First-principles data

α-quartz SiO2(0001) with 9.7 geminal silanols per nm², recoil ejection of OH from the surface, T = 0 K, supercell area 1.44 nm², one trajectory following a 8.136 eV outward normal recoil of the whole OH species, with its O atom 0.01 Å deeper than the topmost atom and 1 O–Si bond to the surface
functional: r2SCAN molecular dynamics
height gain of the OH after 5.76 fs: 0.54 Å
height gain of the OH after 12.32 fs: 1.06 Å
height gain of the OH after 20.32 fs: 1.57 Å
height gain of the OH after 29.32 fs: 2.02 Å
height gain of the OH after 42.82 fs: 2.54 Å
height gain of the OH after 57.82 fs: 3.02 Å